At the LDA level, CO2 in No. 122 shows a hole mass (harmonic mean over directions) of 1.605 m_e.

According to r2SCAN, ordered K0.75Li0.25Br in No. 221 has a hole mass (harmonic mean over directions) of 1.299 m_e.

According to vdW-DF-cx, ordered Ge0.5Si0.5C in No. 115 (uniaxial strain ∥ [001]: +1%) has a hole mass (harmonic mean over directions) of 0.405 m_e, an energy relative to the unstrained cell of 0.967 meV/atom and a uniaxial stress, positive in tension of 2.790 GPa.

According to rVV10, B2NP in No. 122 has a hole mass (harmonic mean over directions) of 0.543 m_e.

At the PBEsol level, C2SiTi in No. 115 ((110) plane strained biaxially by -1%) shows a hole mass (harmonic mean over directions) of 1.178 m_e, a shear modulus (Hill average) of 57.56 GPa, a Young's modulus (Hill average) of 157.2 GPa, an energy relative to the unstrained cell of 1.367 meV/atom and a mean in-plane stress, positive in tension of -1.818 GPa.

According to mBJ, GaN2Y in No. 156 (remark: doubtful) has a hole mass (harmonic mean over directions) of 2.551 m_e.

According to WC, delafossite CuO2Sc in No. 166 (remark: doubtful) has a hole mass (harmonic mean over directions) of 0.902 m_e.

According to PBEsol, AlBN2 in No. 160 (remark: doubtful) has a hole mass (harmonic mean over directions) of 0.833 m_e.

At the RPBE level, AlGa2P3 in No. 119 shows a hole mass (harmonic mean over directions) of 0.246 m_e.

According to PBEsol, GaBP2 in R3m has a hole mass (harmonic mean over directions) of 0.260 m_e, a shear modulus (Hill average) of 80.58 GPa, a Young's modulus (Hill average) of 194.9 GPa, an elastic constant C11 of 212.6 GPa and an elastic constant C12 of 51.94 GPa.

According to GLLB-SC, Al2AsGaP2 in No. 156 ((0001) plane strained biaxially by +2%) has a hole mass (harmonic mean over directions) of 0.326 m_e.

According to SCAN, wurtzite MgS in P63mc has a hole mass (harmonic mean over directions) of 0.709 m_e.

According to revTPSS, ordered Mg0.5Zn0.5Se in No. 156 ((0001) plane strained biaxially by -1.5%) has a hole mass (harmonic mean over directions) of 0.371 m_e, an energy relative to the unstrained cell of 4.696 meV/atom and a mean in-plane stress, positive in tension of -1.492 GPa.

At the LDA level, rock-salt SrSe in Fm-3m shows a hole mass (harmonic mean over directions) of 0.395 m_e.

At the mBJ level, CaMg2Sb2 in No. 164 ((0001) plane strained biaxially by -0.5%) shows a hole mass (harmonic mean over directions) of 0.276 m_e.

At the PBEsol level, AsB2Sb in No. 160 (uniaxial strain ∥ [0001]: -1.5%) shows a hole mass (harmonic mean over directions) of 0.221 m_e, a shear modulus (Hill average) of 102.6 GPa, a Young's modulus (Hill average) of 241.5 GPa, an elastic constant C11 of 264.0 GPa and an elastic constant C12 of 53.60 GPa.